According to finite-field PBEsol, those unreacted O-H bonds that were held in place (1 per cell) around the step O-H* + MoO2Cl2 → O-MoO2Cl* + HCl on Si₀.₅Ge₀.₅(100) with OH on the Si atom and H on the Ge atom of every dimer, alternating sides along the row (A_cell = 1.2 nm²) (remark: not checked against measurements; one random arrangement of the alloy; the product may have lower forms; each bond is taken as a local mode) has a combined infrared band strength of their stretches following the step, for polarisation normal to the surface of 15 km/mol.
At the harmonic transition-state theory on optB88-vdW//rev-vdW-DF2 level, the reaction Al(CH3)2Cl* → Al(CH3)Cl* + CH3* on Al/Sc-terminated Al3Sc(111) precovered with 2.5 (MeCp) per nm² (2.03 nm² cell) (remark: the same calculation in rev-vdW-DF2 missed its lab check on clean surfaces' barriers; the surface itself rearranges; the layer rearranges into a higher form than its reference, and a lower one may exist; may include a further rebuilding of the surface; any barrier to entering the layer is left out; may be too fast, as any rise to the separated fragments isn't counted) shows a log10 of the reactive sticking coefficient at 300 °C, neglecting site blocking by the layer of -3.3.
At the PBEsol on HSE06 geometries level, Zr on the Hf site adjacent to Y on the Hf site in ferroelectric orthorhombic HfO₂ (charge 0, spin 1/2, about C1 symmetry, nucleus: Zr with 7 O at 2.04 to 2.25 Å, part of the defect, 4.38 Å from the atom with the most spin) (remark: the electron may be partly the host's own; the isotropic part lacks core polarization) shows an axial hyperfine parameter b of ⁹¹Zr (defined by A∥ = a + 2b) of -0.22 MHz.
At the BEEF-vdW on rev-vdW-DF2 geometries level, an ordered monolayer of the phosphonic acid C12H11O3P (R-PO(OH)2 → RPO3H* + ½ H2, R = biphenyl-4-yl) on bare Ni(111) (4.81 molecules per nm², 2 per cell) (remark: not checked against measurements; uncertain by about 0.2 μB) shows a m_spin(coated FM slab) − m_spin(uncoated FM slab) of 0.2 μB per molecule.
According to PBEsol on rescaled r2SCAN geometries, He trapped at a vacancy in W in Pm3̄n, no. 223 (lowest-energy W site, He coordinated by 14 W) (remark: not checked against measurements) has a vacancy trapping energy of interstitial helium neglecting zero-point energy (positive when trapping is favorable) of 3.78 eV and a He–vacancy binding energy (relative to interstitial He, positive for attraction, with r2SCAN ZPE correction) of 3.79 eV.
At the DD-r2SCAN level, a C vacancy adjacent to P on the C site in 4H-SiC (at the h site of C and the k site of C, spin moment 0 μB in charge state +1 and 1 μB in charge state 0) (remark: one charge is never the lowest (negative U)) shows a mass-weighted atomic displacement between the relaxed +1 and 0 charge states of 2.17 amu^½ Å and a largest atom displacement on changing charge state, +1/0 of 0.28 Å.
According to TASK, a •N≡Ga3 dangling bond with an added F, near the interface of SiO₂ on polar-face GaN (depth 1.1 Å in the GaN, N-polar (0001̄) face against SiO₂, interface 2) (remark: one site in one model; a lower structure may be missing; the passivant doesn't stay bonded at the defect; the defect moves or rebonds away from this site; the same calculation in HSE06 missed its lab check) has an energy of the 0/-2 transition level relative to the valence-band edge of GaN of 1.77 eV.
At the DFT (PBEsol) level, Ti substituting for Al at the coincidence interface of IrAl(110) with O-terminated α-quartz SiO2(0001) (one solute atom per 1.27 nm², matched at 10:6 surface cells, rotated by 0°, SiO2 strained by 1.4% and -0.6%) (remark: the same calculation in r2SCAN missed its lab check; an idealized interface, with no sites tried inside the SiO2; the partner has distorted; the conductor would break within itself first; the fracture surfaces are metastable; the bare oxygen-rich face may have a lower form) shows a Rice-Wang embrittlement energy per solute atom, signed negative for embrittlers and positive for cohesion enhancers, solute ending up on the IrAl fracture surface of 0.51 eV.
According to DFT (r2SCAN), N substituting for O near the a-Al₂O₃/a-InGaZn₄O₇ interface (site in the amorphous InGaZn₄O₇ film, 1.0 Å off interface 1, bonds to 1 aluminum, 2 gallium and 1 zinc) (remark: one site in one model; the glass itself may hold the carrier; a nearby site is lower; a lower state of another sort isn't counted; includes a wider rearrangement of the stack; not converged with the cell's size; an unsure charge correction; the same calculation in HSE06 missed its lab check) has a (+5/+2) charge transition level above the a-InGaZn₄O₇ VBM of 0.05 eV.
At the hybrid DFT (HSE06) level, F on O's site next to N on O's site in monoclinic ZrO2 in P21/c (charge -1, spin 1/2, on the O site with 4 Zr at a mean 2.21 Å and the O site with 3 Zr at a mean 2.09 Å, about C1 symmetry, nucleus: Zr with 6 O at 2.10 to 2.30 Å and 1 F at 2.18 Å, with the most spin) (remark: hardly checked against measurements for such a metal; the orbital term is left out, and may be large; the isotropic part lacks core polarization) shows an axial hyperfine parameter b of ⁹¹Zr (defined by A∥ = a + 2b) of -10.7 MHz.
According to PBEsol on r2SCAN+rVV10 geometries, a ferroelectric o-phase (Pca21) ZrO₂ (001) layer between two grounded W (110) contacts (8 cation planes thick, bcc W strained to fit the film, abrupt single-domain model, polarization counted from cubic fluorite, with 1 O removed for each outermost cation at its top interface, at the top electrode) (remark: the same calculation in r2SCAN+rVV10 missed its lab check; includes any change in the interface's bonding) has a change in electron Schottky barrier height on polarization reversal (P away from minus toward the electrode) of 0.66 eV.
At the r2SCAN+rVV10 on r2SCAN geometries level, the recoil ejection of Cl from the surface of HCl-modified H-Si(110) (originally one H on each top Si, 3.2 HCl/nm² added) (Cl recoil perpendicular to and away from the surface, outermost site, 1 Cl–Si surface bond, cell area 1.25 nm², 0 K) (remark: the same calculation in r2SCAN missed its lab check on differences between elements' cohesive energies) shows an unrelaxed binding energy of Cl (cost of removal as a neutral atom, all atoms fixed) of 4.58 eV.
According to harmonic transition-state theory on RPBE//rev-vdW-DF2, NH₃* → NH₂* + H* on Ru/Si-terminated CsCl-type RuSi(110) with 10.3 Si/nm² preadsorbed (lateral cell area: 0.97 nm²) has a log10(k1/s⁻¹), forward step, T = 200 °C of 11.1, a log10(k1/s⁻¹), forward step, T = 300 °C of 11.4, a log10(k1/s⁻¹), forward step, T = 400 °C of 11.6, a log10 of the reverse rate coefficient in s⁻¹ per surface site at 300 °C, for unit coverages of the reacting species of 6.3 and a log10 of the reaction probability per gas-surface collision at 300 °C of -3.5.
At the transition-state theory on rev-vdW-DF2//r2SCAN+rVV10 level, the reaction O-Si(SiCl3)Cl2* + NH3 → O-SiCl2(NH2)* + SiHCl3 (co-reactant's ligand exchange; following O-H* + Si2Cl6 → O-Si(SiCl3)Cl2* + HCl; the grafted Si is bonded to one O of the surface; SiCl3 = trichlorosilyl) on α-cristobalite SiO₂(101) slab with 4.9 single Si–OH groups per square nanometer of surface (lateral cell size 1.63 nm²) (remark: r2SCAN+rVV10 missed its lab check on barriers) shows a decadic logarithm of the rate of passage over the barrier (s⁻¹ per empty site) starting from gas at 1 Torr and 100 °C of -5.4, a decadic logarithm of the rate of passage over the barrier (s⁻¹ per empty site) starting from gas at 1 Torr and 200 °C of -4.0, a decadic logarithm of the rate of passage over the barrier (s⁻¹ per empty site) starting from gas at 1 Torr and 300 °C of -3.1, a decadic logarithm of the rate of passage over the barrier (s⁻¹ per empty site) starting from gas at 1 Torr and 400 °C of -2.5, a common logarithm of the rate coefficient in s⁻¹ for reaction from the adsorbed state at T = 100 °C of -0.9 and a common logarithm of the rate coefficient in s⁻¹ for reaction from the adsorbed state at T = 200 °C of 2.0.
At the LC-ωPBE-D3(BJ)/SMD//B3LYP-D4 level, the water-only wet etch step on an oxidized Nb nitride surface (cluster NbO(OH)₂-NHNbO(OH)₂, Nb-N bond hydrolyzed) (hydrolysis in pure water, 3 additional explicit water molecules) (remark: this method missed its lab check; includes the metal's uptake of water; the metal may hold too few waters; forms with a further bridge, which can be much lower, were left out) shows a Gibbs free energy of association of the separated reactants into the reactant complex at 25 °C of -85.4 kJ/mol, a free energy barrier to Nb–N bond breaking measured from the isolated reactants at 25 °C of -54.2 kJ/mol and a free energy of the product complex with respect to the isolated reactants at 25 °C of -132.7 kJ/mol.
According to DD-PBE0 on r2SCAN+rVV10 geometries, perovskite BaTiO3 with 1 Ca for Ba and 1 Zr for Ti in 8 formula units (one quasi-random cell, stress-free, space group R3m) (remark: not checked against measurements) has a theoretical band gap of 4.06 eV.
At the PBEsol on HSE06 geometries level, a Ga antisite on the As site adjacent to an As antisite on the Ga site in zinc-blende GaAs in F4̄3m, no. 216 (charge state +1, total spin 1/2, point group approx. Cs) (remark: probably depends on the cell's size; sensitive to the k-mesh) shows a sum of As atomic spin populations of 0.53 electrons and a sum of Ga atomic spin populations of 0.47 electrons.
According to r2SCAN+rVV10 with HSE06 band edges, an O interstitial in ordered Mg₀.₇₅Cd₀.₂₅Te in P4̄3m, no. 215 (ordered phase of the alloy) (remark: a lower state may be missing; spin-orbit coupling matters here, and is left out; the host's gap may be too narrow) has an ε(1+/0) − Ev of 0.28 eV, an Ec − ε(1+/0) of 2.48 eV, an ε(0/2-) − Ev of 1.32 eV and an Ec − ε(0/2-) of 1.43 eV.
According to DFT (r2SCAN), a free-standing 1.25 nm diameter [0001] nanowire of Pt2Al3 in P-3m1 (40 atoms per repeat, as Al24Pt16, 300 K, current along the wire) (remark: not checked against measurements) has a ballistic conductance of 7.11 G₀, a ballistic electrical conductance divided by cross-section area of 0.449 ×10¹⁵ S/m², a ballistic conductance per unit area normalised by its bulk value of 1.40 and a relative conductivity σ/σ_bulk (constant-τ approximation, same τ for both) of 0.704.
According to PBEsol ΔSCF on r2SCAN+rVV10 geometries, a surface Cu atom (bonded to 9 Cu, and to F of the adsorbate; level with the adsorbate-free surface's top heavy atom; one of 5 alike) beside intact adsorbed SnF4 on adsorbate-free Cu(111) (surface coverage 1.14 nm⁻²) (remark: its lab check passed, but had no case like this; partly dissociated, with a bond stretched by over 18%) has a Cu 2p3/2 binding energy (referenced to the Fermi level, calibrated to one measured line) of 932.39 eV and a Cu 2p3/2 BE shift from the substrate signal of -0.42 eV.
At the LAK + Landauer transport level, magnesium at a coherent Σ3 (111)[11̄0] twin boundary in face-centered cubic iridium (on Ir sites, solute coverage 1.3 atoms/nm²) (remark: the same calculation in r2SCAN missed its lab check on pure metals' clean boundaries; may not be converged) shows an excess specific resistance relative to the clean boundary of 0.119 fΩ m², a specific resistance of 0.219 fΩ m², an average probability of electron reflection of 28.9 % and a Landauer–Büttiker conductance per unit area of 1.322 ×10¹⁵ S/m².
At the HSE06 on r2SCAN geometries level, interstitial F at the P core of the 90° Shockley partial in InP in F4̄3m, no. 216 (Burgers vector 1/6⟨112⟩, line along ⟨110⟩, glide plane (111), core structure: glide set, with the double-period reconstruction, one defect per 16.7 Å of line) (remark: not checked against measurements) shows an equilibrium charge state q at the dislocation core for EF = E_VBM + Eg/2 of -1 e, a most stable charge state in the bulk with the Fermi level at mid-gap of -1 e and a charge transition level ε(+1/-1) in the bulk, relative to the VBM of 0.38 eV.
According to r2SCAN-D4//ωB97X-D3(BJ), the gas-phase protolysis TiCl4 + PH3 → Ti(PH2)Cl3 + HCl (remark: the same calculation in ωB97M-V missed its lab check on transition metals' reaction enthalpies) has a heat of reaction ΔH at 298 K of 120.9 kJ/mol.
At the DFT (r2SCAN) level, the In_Si–H complex near the Si(001)/Si₄O₅N₂ interface (located in Si, interface 1 at a distance of 3.4 Å) (remark: one site in one model; not checked against measurements) shows an E_bind (EF at Si VBM, relative to interstitial H at 5.5 Å depth in Si, positive = bound) of 1.13 eV, a binding energy with respect to the hydrogen interstitial 5.5 Å deep in the silicon (positive when bound) for a Fermi level in the middle of the silicon band gap of 1.13 eV and a binding energy relative to interstitial H at a depth of 5.5 Å in the Si (positive if bound) with the Fermi level at the Si conduction band minimum of 0.82 eV.